Calculated properties

Si–Ge bond cleavage in SiF$_3$-Ge(GeH$_3$)$_3$ (a cluster model of SiGe) by OH⁻ in aqueous solution (associative pathway, 3 additional explicit waters, etchant concentration 1 mol/L) was studied in ωB97M-V/C-PCM//B3LYP-D4 (remark: this method missed its lab check; in ωB97M-V/SMD it lies below a neighboring minimum, so is no barrier from that side), where its Gibbs free energy of TS5 (H transfer) relative to the separated reactants at 25 °C equals -70.2 kJ/mol.
Ge–N bond scission by HCl(aq) in the GeF$_3$-NHGe(OH)$_3$ cluster model of an oxidized Ge nitride surface (1 M pre-complexed etchant, +3 explicit H2O, associative route) was studied in PBE0-D3(BJ)/SMD//B3LYP-D4 (remark: this method missed its lab check; no saddle was found, so a constrained structure stands in for it), where its Gibbs free energy of the fifth transition state (Ge–N bond cleavage) relative to the separated reactants at 25 °C equals -14.4 kJ/mol.